formula; symmetry; case; theory; theoretical band gap E_g [eV]; measured
TaC; Cmcm; -; MS0; 0.00; -
MnP-type WP; -; (010)-plane biaxial strain: +2%; DFT-PBEsol; 0.00; unstrained WP (B31, Pnma): band gap 0 eV (a metal, no gap)
Ag3TaTe4; P-43m; -; DFT-HSE06; 1.96; -
Mg2Y3Sc; P4/mmm; -; MS-PBEl; 0.00; -